LuInP2O8 (I-4m2) | GGA-PBEsol | S-wave velocity of the polycrystalline material 3.377 km/s | Debye characteristic temperature from elastic data 501.3 K
NiPtAu8 (P4/m) | GGA-PBEsol | S-wave velocity of the polycrystalline material 1.322 km/s | Debye characteristic temperature from elastic data 176.8 K
SrNa2SiS3Se (Cm) | HSE | S-wave velocity of the polycrystalline material 2.446 km/s | Debye characteristic temperature from elastic data 281.3 K
Li2HfZn2In (I4/mmm) | GGA-PBEsol | S-wave velocity of the polycrystalline material 2.313 km/s | Debye characteristic temperature from elastic data 300.4 K
B2NP (I-42d) | GGA-PBEsol | S-wave velocity of the polycrystalline material 8.314 km/s | Debye characteristic temperature from elastic data 1332 K
HgSb2Se2Cl2 (C2/m) | optB88-vdW | S-wave velocity of the polycrystalline material 1.371 km/s | Debye characteristic temperature from elastic data 152.1 K
PbLaAuSeTe2 (Cmcm) | GGA-PBEsol | S-wave velocity of the polycrystalline material 1.443 km/s | Debye characteristic temperature from elastic data 158.0 K
Sc2CuAg (P4/mmm) | GGA-PBEsol | S-wave velocity of the polycrystalline material 2.448 km/s | Debye characteristic temperature from elastic data 311.4 K
ordered Sn0.25Ge0.125Si0.625 (P-42m) | HSE | S-wave velocity of the polycrystalline material 3.644 km/s | Debye characteristic temperature from elastic data 417.6 K
ZnGaAlSO3 (P1) | SevenNet-0 (machine-learned potential) | S-wave velocity of the polycrystalline material 2.933 km/s | Debye characteristic temperature from elastic data 397.8 K
GdYO2F2 (C2/m) | SevenNet-0 (machine-learned potential) | S-wave velocity of the polycrystalline material 2.960 km/s | Debye characteristic temperature from elastic data 409.8 K
Au2ZnGeTe2Se2 (P1) | GGA-PBEsol | S-wave velocity of the polycrystalline material 1.081 km/s | Debye characteristic temperature from elastic data 122.3 K
B3AlP2Sb2 (P3m1) | HISS | S-wave velocity of the polycrystalline material 4.517 km/s | Debye characteristic temperature from elastic data 579.7 K
Sc4As3Te (Cmmm) | HSE | S-wave velocity of the polycrystalline material 3.377 km/s | Debye characteristic temperature from elastic data 400.4 K
Ca3SSe2 (Immm) | GGA-PBEsol | S-wave velocity of the polycrystalline material 3.232 km/s | Debye characteristic temperature from elastic data 367.9 K
ordered Al0.25Ga0.75Sb0.25As0.75 (Pm) | GGA-PBEsol | S-wave velocity of the polycrystalline material 2.739 km/s | Debye characteristic temperature from elastic data 313.8 K